Task: estimate the r2SCAN result for an In atom (bonded to 5 O; to 4 O without the defect; 3.60 Å from the defect) at an O vacancy (charge +2; the missing O was bonded to 4 In; nearest metals In at 2.2 Å, In at 2.3 Å, In at 2.3 Å, In at 2.7 Å and In at 3.6 Å) in am-In2O3 (remark: not checked against measurements; a learned potential made the glass; includes a lasting rearrangement of the glass; without the cell's charged background, about 0.2 eV higher per unit of positive charge; with the core hole its sign may differ).
Answer: initial-state In 1s core-level binding energy shift relative to the In average in the defect-free film -0.15 eV and ΔEB(In 1s, initial state) with respect to the same site in the defect-free cell -0.27 eV

Q: What does HSE06 give for B adatom on a freestanding 2H-WSe2 monolayer (remark: a further charge may be stable; a charge is only barely stable)?
A: The most positive thermodynamically stable charge is 1 e and the lowest stable charge state is -1 e.

Task: estimate the transition-state theory on rev-vdW-DF2//r²SCAN+rVV10 (no better than guessing on published processes) result for the initial uptake of RuO4 after the inhibitor 3-hexyne (100 Pa; a layer with a one-molecule gap in each cell wherever it stays) on bare Ru(0001) versus amorphous SiO2 with 4.1 OH per nm² (precursor at 10 Pa) (remark: this method missed its lab check on sticking probabilities; first steps on ideal surfaces, not a film's selectivity; one patch of a glass that a learned potential made; the limits are for a further step that takes 1 s or no time; the slab has a lower form; this approach missed its lab check on selectivity; uptake on Ru(0001) may be too high).
Answer: lower limit of log10 of the uptake-rate ratio Ru(0001)/SiO2 at 150 °C 12.2, lower limit of log10 of the uptake-rate ratio Ru(0001)/SiO2 at 250 °C 10.7, lower limit of log10 of the uptake-rate ratio Ru(0001)/SiO2 at 350 °C 9.6, upper bound for the uptake rate on Ru(0001) relative to that on SiO2, as log10, at 150 °C 24.7, upper bound for the uptake rate on Ru(0001) relative to that on SiO2, as log10, at 250 °C 23.1 and upper bound for the uptake rate on Ru(0001) relative to that on SiO2, as log10, at 350 °C 21.9

Q: What does ωB97M-V/SMD//B3LYP-D4 give for the aqueous cleavage of the B-O bond of B(OH)2-OSi(OH)3 (a cluster model of borosilicate glass) by HF2⁻ with NH4⁺ (1 M pre-complexed etchant, +3 explicit H2O, associative route) (remark: this method missed its lab check)?
A: The ΔE_elec of the reactant complex vs. separated reactants is -54.6 kJ mol⁻¹, the electronic energy of TS1 (B–F bond formation) relative to the isolated reactants is -34.0 kJ mol⁻¹, the electronic energy of intermediate 1 (adduct) referenced to the infinitely separated reactants is -59.2 kJ mol⁻¹, the ΔE(TS2, 2 H transfers) relative to separated reactants is -41.7 kJ mol⁻¹, the ΔEel(separated reactants → adduct IM2) is -51.5 kJ mol⁻¹ and the relative electronic energy of TS3 (B-O scission, separated reactants set to zero) is -39.4 kJ mol⁻¹.

Task: estimate the LDA result for tetragonal (P42/nmc) Hf0.5Zr0.5O2:Er with Er at a cation-site fraction of 6.25% and compensating V_O at an O-site fraction of 1.56% (in-plane lattice fixed to the polar phase's (001) plane at -2% biaxial strain, most stable orientation of this phase, one Hf15Zr15Er2O63 special quasirandom structure) (remark: the same calculation in r2SCAN+rVV10 missed its lab check).
Answer: average clamped static dielectric constant 33.7, strain-clamped static relative permittivity normal to the film, fourfold axis perpendicular to the film normal 39.6, minimum principal static dielectric constant (clamped, constant strain) 22.4, intermediate principal static dielectric constant at constant strain 37.9 and largest eigenvalue of the static dielectric tensor at fixed strain 40.9

Task: estimate the HSE06 on r²SCAN+rVV10 geometries result for 6.25 cat% Sr-doped polar orthorhombic ZrO2 (Pca21) with charge-compensating vacancies on 3.12% of the oxygen sites and dopants sequentially filling neighboring cation layers perpendicular to the c axis (zero stress, Zr30Sr2O62 supercell, homogeneous switching with the polar and spacer layers exchanging roles) (remark: not checked against measurements).
Answer: polarization switching barrier 68.7 meV per formula unit

Q: What does rev-vdW-DF2 give for the surface reaction CH3N_ads → CH2N_ads + H_ads on single-crystal Rh(111) (remark: this method missed its lab check)?
A: The intrinsic activation energy of the surface step, from the adsorbed reactant is 0.91 eV.

Q: What does r2SCAN give for an In atom (bonded to 5 O; 3.77 Å from the defect) at an O vacancy holding two H (charge +2; as one H on metal and a hydroxyl; the missing O was bonded to 3 In; nearest metals In at 2.1 Å, In at 2.5 Å, Zn at 2.8 Å, In at 2.9 Å and Zn at 3.4 Å) in amorphous indium gallium zinc oxide with an atomic ratio of In:Ga:Zn = 4:2:3 (remark: such values missed their lab check, which had only other elements; a learned potential made the glass)?
A: The indium-115 quadrupolar coupling C_Q is -236 MHz and the quadrupolar asymmetry is 0.11.

Q: What does r2SCAN give for polar orthorhombic (Pca21) ZrO2 with Sc on 6.25% of the cation sites and compensating vacancies on 1.56% of the O sites (film orientation (001), biaxial strain +1%, one Zr30Sc2O63 SQS, switching path: uniform, polar ↔ spacer layer swap) (remark: not checked against measurements)?
A: The ΔE(reversed − initial), same dopant site occupancy is 9.3 meV per formula unit and the half the switched polarization along c is 43.5 μC cm⁻².

Task: estimate the r2SCAN result for H interstitial near the HfO2–Si(001) interface (0.3 Å into the Si from interface 1, the upper (001) face of Si against HfO2, bonded to 1 O at charge +1, bonded to 2 Hf at charge -1, Fermi level at the VBM of Si, against H2 molecules) (remark: one site in one model; a lower state of another sort isn't counted; not checked against measurements).
Answer: formation energy of the 0 charge state 1.80 eV

Q: What does LAK + Boltzmann transport with a constant mean free path give for γ-titanium monohydride in P4_2/mmc (r2SCAN-relaxed structure) (remark: the same calculation in r2SCAN missed its lab check; the lattice has imaginary phonons at 295 K in one or more functionals; so anisotropic that a polycrystal's value can lie far from the mean)?
A: The apparent charge-carrier density from the modulus of the mean Hall constant at 295 K is 6.83 ×10²² cm⁻³ and the Hall mobility μH at 295 K per nanometer of mean free path is 0.593 cm2/V·s.

Q: What does r²SCAN+rVV10 give for polar orthorhombic (Pca21) Hf0.5Zr0.5O2 with Sc on 6.25% of the cation sites and compensating vacancies on 1.56% of the O sites ((001) growth plane, +3% biaxial strain, disorder represented by a single quasi-random Hf15Zr15Sc2O63 supercell)?
A: The density (ρ) is 7.632 g cm⁻³ and the effective infrared-active mode frequency is 275 cm⁻¹.

Q: What does rev-vdW-DF2 give for the surface reaction Al(CH3CH(CH2)CH3)2Cl(ads) → Al(CH3CH(CH2)CH3)2(ads) + Cl(ads) on RuAl(100) with Al termination (remark: this method puts whole depositions too far uphill)?
A: The reaction energy with each species adsorbed separately is 0.48 eV.

Task: estimate the HSE06 on r²SCAN geometries result for a Ga atom (neighbours O at 1.79, 1.83 and 1.88 Å; nearest metal Ga at 2.85 Å; 1.74 Å from the defect) at an O vacancy (charge +1; the missing O was bonded to 2 Ga; nearest metals Ga at 1.7 Å, Ga at 1.9 Å, Ga at 2.6 Å, In at 3.3 Å and In at 3.6 Å) in amorphous In-Ga oxide (In:Ga = 1:2) (remark: not checked against measurements; a learned potential made the glass; this method's Ga and In couplings were 30 to 70% too small in two measured radicals; the isotropic part lacks core polarization; this form is never the stable one in HSE06).
Answer: a_iso for ⁶⁹Ga 673 MHz, principal ⁶⁹Ga hyperfine coupling constant of smallest magnitude 616 MHz, intermediate-magnitude ⁶⁹Ga A-tensor principal component 622 MHz and largest-magnitude principal value of the ⁶⁹Ga hyperfine tensor 780 MHz

Q: What does PBEsol ΔSCF on r²SCAN+rVV10 geometries give for a surface Ru atom (bonded to O and 9 Ru, and to Mo of the adsorbate; 1.2 Å below the adsorbate-free surface's top heavy atom; one of 3 alike) beside reacted MoCl5 (split into Cl4Mo (on Ru) and Cl (on Ru)) on (2×2)-O/Ru(0001) (0.25 ML, hcp hollow) (coverage 0.99 × 10¹⁴ cm⁻²) (remark: its lab check passed, but had no case like this; other products may be lower)?
A: The binding energy of the Ru 3d5/2 photoemission line (zero at the Fermi level, calibrated using one measured line) is 280.09 eV and the Ru 3d5/2 BE shift from the substrate signal is 0.10 eV.

Q: What does optB88-vdW//rev-vdW-DF2 give for an adlayer of cod on Cu(111) (0.9 nm² cell, cod: 1,5-cyclooctadiene) (remark: not checked against measurements; at best metastable in rev-vdW-DF2; a forced packing, past saturation)?
A: The mean energy of adsorption per adsorbed species at 4.4 nm⁻² (more negative = stronger binding, zero = unbound) is 1.44 eV.

Task: estimate the rev-vdW-DF2 result for a stack of MoSe2, WSe2 and MoSe2 (bottom to top) in AbA CaC AcA stacking (sites lettered from the bottom, anions in capitals, strained to a common lattice) (remark: not checked against measurements).
Answer: unit-cell parameter 3.296 angstrom, binding energy per interface between layers 22.72 meV Å⁻², potential step (top vacuum minus bottom vacuum) 54.4 mV and 2D electric polarization along the upward surface normal 0.482 pC/m

Task: estimate the RPBE result for vacancy-mediated vanadium diffusion on the titanium sublattice in C54-titanium disilicide (path: the lowest for long-range travel along one line) (remark: a rival form or path lies close; not checked against measurements).
Answer: volume of migration, defined as +∂Em/∂p 11.5 Å3, strain derivative of the migration barrier for biaxial strain in the (001) plane (tensile positive) -158 meV/% and slope of the hopping barrier versus tensile strain for uniaxial loading along [100] -69 meV/%

Task: estimate the scalar-relativistic r²SCAN result for the isolated neutral He–Ag diatomic system (most stable electronic state found within the spin-unrestricted approach).
Answer: N↑ − N↓ at 0.07 Å separation 1, N↑ − N↓ at 0.1 Å separation 1, N↑ − N↓ at 0.125 Å separation 1, N↑ − N↓ at 0.15 Å separation 1, N↑ − N↓ at 0.2 Å separation 1 and N↑ − N↓ at 0.25 Å separation 1

Task: estimate the LC-ωPBE-D3(BJ)/SMD//B3LYP-D4 result for the aqueous cleavage of the Hf-O bond of Hf(OH)3-OY(OH)2(H2O) (a cluster model of doped or mixed HfO2) by HF2⁻ (1 M etchant, 3 more waters treated explicitly, bond from the metal to the incoming group forms first) (remark: this method missed its lab check; the change with temperature is unreliable; rough, as its top isn't a saddle; the metal has fewer neighbors than in many solids, so may react far more easily than its film; the metal may hold too few waters; ωB97M-V's barriers on metals are below measured ones; forms with a further bridge, which can be much lower, were left out).
Answer: log10 of the pseudo-first-order Eyring rate constant per bond in s⁻¹ at 80 °C and 1 mol/L etchant 5.2

Task: estimate the PBEsol result for a Mo_{Ir} center in fcc iridium in Fm-3m (remark: this method missed its lab check).
Answer: one third of the trace of the isotropic elastic dipole tensor, Tr(P)/3 (positive if the defect expands the lattice) 2.0 eV

Task: estimate the HSE06 result for a Ru_{Mo} center in 2H-molybdenum diselenide.
Answer: luminescence band width at 300 K for capture of an electron by the defect with charge +1 0.24 eV

Q: What does r²SCAN+rVV10 give for initially bare TiN(100), after replacing 1.4 N per nm² by 3 Cl each (0.71 nm² cell)?
A: The ⟨q_Bader⟩, added Cl, CN_Ti = 1 is -0.63 e and the average Cl-Ti distance for added Cl with 1 bonded Ti neighbors is 2.284 angstrom.

Task: estimate the PBE0-D3(BJ) on r²SCAN+rVV10 geometries result for the reaction Si-CH3 + HF → Si-F + CH4 of one molecule with one Si-CH3 bond in porous OSG (SiCOH) network of composition Si27C18O45H54 with three Si atoms for every two methyl groups (at one 1.84 Å bond picked for a low transition state, with the attacked Si bonded to O at 1.62, O at 1.62, O at 1.63 and C at 1.84 Å, and the leaving C to H at 1.09, H at 1.09, H at 1.10 and Si at 1.84 Å at angles of 110°, 111° and 111° to the bond) (remark: barely checked against measurements; the glass is a bond-switching model; probably about 0.2 eV too low, to judge by coupled cluster on molecules).
Answer: TS energy (relative to the isolated molecule and bare glass) 1.46 eV and ETS − E(lowest state of the molecule beside the bond) 1.88 eV